Calculated properties

ScNaS<sub>2</sub> (#166) by HSE06 => theoretical least direct gap 3.68 eV
Ag<sub>2</sub>GeTeS<sub>2</sub> (#9) by r2SCAN => theoretical least direct gap 0.75 eV
NbK<sub>3</sub>S<sub>4</sub> (#62) by HSE06 => theoretical least direct gap 3.31 eV
AlYSe<sub>3</sub> (#6) by HSE06 => theoretical least direct gap 2.45 eV
lead metaantimonate (#62), spin polarization neglected by r2SCAN => theoretical least direct gap 2.65 eV
AgCuAl2Te4 (I-4, no. 82) by r2SCAN+rVV10 => theoretical least direct gap 1.59 eV
magnesium pyrovanadate (#2) by HSE06 => theoretical least direct gap 4.34 eV
MgGeTeO<sub>6</sub> (#102) by HSE06 => theoretical least direct gap 3.17 eV
ZrSnO4 (P2/c) by HSE06 => theoretical least direct gap 5.47 eV, theoretical band gap with spin-orbit coupling 5.30 eV, density 6.25 g/cm³, energy above competing phases 37 meV/atom
SnGeNb<sub>2</sub>P<sub>6</sub>O<sub>24</sub> (#146) by r2SCANh => theoretical least direct gap 4.71 eV, theoretical band gap with spin-orbit coupling 4.67 eV, density 3.45 g/cm³, energy above competing phases -5 meV/atom
HgAg<sub>2</sub>GeTe<sub>4</sub> (#82) by HSE06+D3 => theoretical least direct gap 0.69 eV, theoretical band gap with spin-orbit coupling 0.43 eV, density 6.77 g/cm³, energy above competing phases 27 meV/atom
Ba<sub>2</sub>AsS<sub>3</sub>I (#62) by HSE06 => theoretical least direct gap 3.50 eV, theoretical band gap with spin-orbit coupling 3.38 eV